Calculated properties

At the detailed balance with unit sticking on r²SCAN+rVV10//rev-vdW-DF2 level, AlCpI2 adsorbed on Al-terminated D023-ZrAl3(110) (remark: the same calculation in rev-vdW-DF2 missed its lab check on binding energies; some starts fell apart, so it may be short-lived) shows a log10 k_des(200 °C) in s⁻¹ of -7.5, a log10 k_des(300 °C) in s⁻¹ of -3.1 and a log10 k_des(400 °C) in s⁻¹ of -0.1.
According to detailed balance with unit sticking on r²SCAN+rVV10//rev-vdW-DF2, AlH2(Me-amd) adsorbed on Al/Cu-terminated θ-CuAl2(101) (Me-amd: N,N'-dimethylacetamidinate) (remark: the same calculation in rev-vdW-DF2 missed its lab check on binding energies) has a log10 k_des(200 °C) in s⁻¹ of 0.6, a log10 k_des(300 °C) in s⁻¹ of 3.9 and a log10 k_des(400 °C) in s⁻¹ of 6.2.
At the detailed balance with unit sticking on RPBE//rev-vdW-DF2 level, AlCl3 on Rh(100) (remark: the same calculation in rev-vdW-DF2 missed its lab check on binding energies) shows a log10 k_des(200 °C) in s⁻¹ of 4.4, a log10 k_des(300 °C) in s⁻¹ of 6.5 and a log10 k_des(400 °C) in s⁻¹ of 7.9.